First-principles data

Formula, Functional, Remark, Rate per path of exchange with a surface atom (25 °C) [s⁻¹], Rate per path of exchange with a surface atom (100 °C) [s⁻¹], Rate per path of exchange with a surface atom (250 °C) [s⁻¹], Rate per path of exchange with a surface atom (400 °C) [s⁻¹]
a single Ru adatom on Pt(111) under 3% of biaxial tension, transition-state theory on PBEsol, "not checked against measurements; the prefactor is assumed, and may be tenfold off", 23, 4200, 1.6e+06, 4.5e+07